Simulation summary

crystal & symmetry & method & ΔH$_{f}$ [eV/atom] \\
\hline
GeSn2N4 & R3m & PET-OMat-S (machine-learned potential) & 0.17 \\
WK$_{2}$Br$_{5}$Cl & I4mm & PBE & -1.12 \\